DFT results

Compound, Space group, System, Method, Result
CaInAlSe₄, "I-4, No. 82", -2% biaxial strain in the (100) plane, DFT (r2SCAN), orientationally averaged effective hole mass (harmonic average) 1.081 mₑ; E_strain 3.305 meV atom⁻¹; average in-plane stress (tensile positive) -0.914 GPa
Fe₁₄CoPb, "Cmmm, No. 65", -, PET-OMat-S (machine-learned potential), frequency of the lowest Γ-point optical mode (negative values denote imaginary frequencies) 67.60 cm⁻¹
MoRuCu, "I4mm, No. 107", -, DFT (PBEsol), atomic volume 13.5 Å^3/atom
Si₂HCl₅, "P2₁/c, No. 14", +3.6% uniaxial strain along [001], rVV10, atomic volume 25.9 Å^3/atom